Computed values

1. (2×1)-reconstructed Si0.5Ge0.5(100) surface with every dimer atom capped by a single Cl, one impact of a neutral 25 eV Xe atom, incident along the normal, on a line that passes 0.53 Å from Cl 2.0 Å above the top and 1.22 Å from Ge at the top, slab at 0 K: r2SCAN molecular dynamics (remark: the slab is thin for this impact; one trajectory, not a mean) largest depth attained by Xe along the inward normal from the uppermost host atom (negative above it) -1.03 Å
2. 4H-silicon carbide (space group P6_3mc), Ti_Si-Mg_Si, 4H polytype, charge 0, spin 1, on the quasi-cubic site of Si and the quasi-cubic site of Si, about C1 symmetry, nucleus: C with 3 Si at 1.84 to 1.87 Å and 1 Mg at 2.14 Å, 3.5 Å from the atom with the most spin: HSE06 (remark: the ground state is unsure) smallest-magnitude principal component of the carbon-13 HFC tensor -2.45 MHz, principal ¹³C hyperfine coupling constant of intermediate magnitude -3.37 MHz, largest-magnitude principal component of the carbon-13 HFC tensor 63.4 MHz, part of the ¹³C hyperfine constant a_iso due to core-electron spin polarization -25.8 MHz
3. PdSi (space group Pnma), free-standing 1.12 nm thick (100) film, 16 atomic layers, both faces Si-terminated and cut 0.97 Å above the next Pd layer: RPBE on rescaled r2SCAN geometries (remark: this method missed its lab check on elements' work functions) work function 4.71 eV
4. amorphous Si40O70 cell representing SiOₓ at x = 1.75, reaction Si-O + H2 → Si-H + H-O of one molecule with one Si-O bond, at one 1.63 Å bond picked for a low product, with the attacked Si bonded to 4 O, and the leaving O to 2 Si at an angle of 139° to the bond: PBE0-D3(BJ) on r2SCAN+rVV10 geometries (remark: not checked against measurements; the glass is a bond-switching model) encounter complex energy relative to the infinitely separated molecule and glass -0.13 eV
5. Al(CH3)2Cl* → Al(CH3)2* + Cl* on I-precovered, Al-terminated Al3Ti(110) (6.4 I/nm²), 1.4 nm² cell: harmonic transition-state theory on rev-vdW-DF2 (remark: this method missed its lab check on clean surfaces' barriers; the surface itself rearranges; the layer rearranges into a lower form than its reference; an adsorbed state may be short-lived; the layer has a lower arrangement that the search missed; the saddle has no imaginary mode on a rigid slab; counts from the reactant's rearranged layer; the top may be too high, as its layer is in a higher form than the reactant's; may be too fast, as any rise to the separated fragments isn't counted) log₁₀ of the forward rate constant kf (s⁻¹) at 200 °C 4.0, log₁₀ of the forward rate constant kf (s⁻¹) at 300 °C 5.4, log₁₀ of the forward rate constant kf (s⁻¹) at 400 °C 6.4
6. amorphous Ga-Zn mixed oxide with a molar Ga-to-Zn ratio of 1:1, O atom (neighbours Ga at 1.86 Å (which has 4 O), Ga at 1.87 Å (4 O), Zn at 1.99 Å (4 O)), defect-free, quenched sample 8, rearranged to a lower form, 1 eV broadening, energy scale calibrated to ZnO's measured peak: r2SCAN with a full core hole (remark: such values missed their lab check; a learned potential made the glass) rising-edge energy at 0.25 Mb in the O K-edge absorption spectrum 532.68 eV, centroid energy of the O K-edge absorption spectrum between 528 and 548 eV 538.79 eV, photon energy of the 1st of 4 absorption maxima at the oxygen K edge 534.3 eV, energy of the 2nd of 4 maxima in the oxygen K-edge X-ray absorption spectrum 537.1 eV, position of the 3rd of 4 oxygen K-edge X-ray absorption peaks 538.3 eV, position of the 4th of 4 absorption peaks at the O K edge 547.0 eV
7. clean Ru(0001) surface, band of the twist of CH2 bonded to C and two Ru (one mode per cell) at the reacting site after the step Et* → CH2=CH2* + H* (earlier: Et is adsorbed alone), 1.0 nm² cell: r2SCAN+rVV10 (remark: not checked against measurements; the product may have lower forms) out-of-plane IR intensity per cell 2.2 km/mol
8. Ti5Si3 (space group P63/mcm), K on Ti's site, the lowest of the inequivalent sites: RPBE on r2SCAN geometries (remark: not checked against measurements) heat of solution of potassium (references: bulk K and bulk Ti) 5.25 eV